Computed values

When the (110) face of ordered HgS0.5Se0.5 (I-42d, no. 122) (8.5 Å thick film) is calculated with TASK, the ionization energy is 5.64 eV.
When a sheet of Ca1 Cd1 I4 (C2/m, no. 12) (1L nanosheet) is calculated with LDA, the ionization energy is 6.69 eV.
When a sheet of Al1 Na1 P2 Se6 (C2, no. 5) (3L) is calculated with rVV10, the ionization energy is 6.07 eV.
When a sheet of Sb2SeTe2 (C2/m) (2 layers) is calculated with SCAN+rVV10, the ionization energy is 5.01 eV.
When the (010) face of Ca2 Mg1 O3 (Immm, no. 71) (11.6 Å thick film) is calculated with r2SCAN+D3(BJ), the ionization energy is 4.44 eV.
When the (110) face of ordered Mg0.5Hg0.5Se (I-42d, no. 122) (10.6 Å thick film) is calculated with HSE12, the ionization energy is 6.51 eV.
When the (010) surface of BaI4 (P-1) (15.7 Å film) is calculated with PBEsol, the ionization energy is 5.82 eV.
When a sheet of MnS2 (P-3m1) (1 layer) is calculated with LDA, the ionization energy is 5.76 eV.
We ran PBEsol on the (11-20) surface of Cd3S2Te (P3m1) (4.3 Å film) and found that its ionization energy is 5.75 eV.
We ran HSE12s on the (010) face of rubidium hydrogen sulfide (P21/m, no. 11) (5.0 Å thick film) and found that its ionization energy is 5.49 eV.
When a (010) film of Cu2 S3 Si1 (thickness: approx. 11 Å, indexing: ordered cell, substitution: O for outermost S) is calculated with r2SCAN, the ionization energy is 4.53 eV.
We ran r2SCAN on a sheet of Mo1 S2 Se2 W1 (remark: doubtful) and found that its ionization energy is 6.10 eV.
We ran r2SCAN on a (10-10) film of As2 Ba3 Bi1 Na3 (around 7 Å in thickness, indices relative to the ordered structure's axes) and found that its ionization energy is 2.28 eV.
When the (001) face of alpha-cristobalite beryllium fluoride (P41212, no. 92) (5.0 Å thick film) is calculated with HSE06, the ionization energy is 10.99 eV.
We ran r2SCAN on the (010) face of Bi1 Fr1 Pb1 (Imm2, no. 44) (14.3 Å thick film) and found that its ionization energy is 3.51 eV.
We ran WC on the (001) face of Ca1 Li1 Sb1 (Pnma, no. 62) (16.4 Å thick film) and found that its ionization energy is 2.24 eV.
We ran HISS on the (11-20) surface of CdZn3Te4 (R3m) (4.4 Å film) and found that its ionization energy is 6.18 eV.
When a (11-20) film of ZnAlPS (about 13 Å thick (on the ordered crystal's own axes), with Sb for the outermost P) is calculated with LDA, the ionization energy is 5.65 eV.
When the (101) face of As1 Ba1 H1 Mg1 (P4/nmm, no. 129) (11.9 Å thick film) is calculated with PBEsol, the ionization energy is 4.69 eV.
When a sheet of Cl2 Co2 O3 Te1 (P21/m, no. 11) (2L) is calculated with HISS, the ionization energy is 8.74 eV.
We ran LDA on the (100) face of Al2 Sr1 Te4 (I422, no. 97) (16.4 Å thick film) and found that its ionization energy is 5.72 eV.
We ran HSE06 on the (001) surface of FrVTe2 (C2/c) (11.3 Å film) (remark: doubtful) and found that its ionization energy is 4.55 eV.
When the (11-20) face of Al3 Ga1 P1 Sb3 (R3m, no. 160) (6.4 Å thick film) is calculated with HSE06, the ionization energy is 5.43 eV.
When the (10-10) face of Ba2 F6 Mg1 (P-3m1, no. 164) (14.9 Å thick film) is calculated with optB88-vdW, the ionization energy is 5.98 eV.